Calculations on the (100) face of MoNbPd$_2$Si$_2$ (Pmn2$_1$, #31) (5.6 Å film) with DFT-PBE yield a WF of 4.48 eV. Calculations on the (010) face of Al$_3$As$_2$Sb (Imm2, #44) (6.3 Å film) with DFT-PBE yield a WF of 4.90 eV. Calculations on the (11-20) face of MoN$_4$Zr$_3$ (P-6m2, #187) (4.7 Å film) with DFT-PBE yield a WF of 3.61 eV. With DFT-PBE, we obtain for the (0001) face of GaMoSi (P3$_2$12, #153) (6.6 Å film) a WF of 4.15 eV. With DFT-PBE, we obtain for an isolated sheet of MoS$_4$Ta (Pm, #6) (1 layer) a WF of 5.95 eV. With DFT (LDA), we obtain for the (001) face of Mo$_2$W (I4/mmm, #139) (14.1 Å film) a WF of 4.20 eV. Calculations on the (11-20) face of HfTi$_2$ (P-6m2, #187) (4.7 Å film) with DFT-PBEsol yield a WF of 3.77 eV. With DFT-PBEsol, we obtain for the (110) face of alpha-moly disilicide (I4/mmm, #139) (11.3 Å film) a WF of 4.24 eV. Experiment gives MoSi2 (I4/mmm) a work function of 4.5 eV.